DFT (PBEsol) predicts that Ni$_2$Cu$_2$Zn [R-3m] has a S-wave velocity of the polycrystalline material of 2.662 km s⁻¹ and a Debye temperature from elastic constants of 396.6 K.
DFT (PBEsol) predicts that InSbS3Se [P1] (remark: doubtful: it relaxed to a cell whose proportions differ from the given one's by over 8%) has a S-wave velocity of the polycrystalline material of 1.370 km s⁻¹ and a Debye temperature from elastic constants of 150.0 K.